Task: estimate the TASK result for interstitial H near the interface of SiO2 on the polar faces of 4H-SiC (model 3) (2.3 Å into the 4H-SiC from interface 2, the C face, (000-1), of 4H-SiC against SiO2, bonded to 1 C at charge +1, bonded to 3 Si at charge -1) (remark: one site in one model; a metastable level in HSE06; its depth differs with its charge; the same calculation in HSE06 missed its lab check).
Answer: transition level above valence band of 4H-SiC (0/-1) 1.11 eV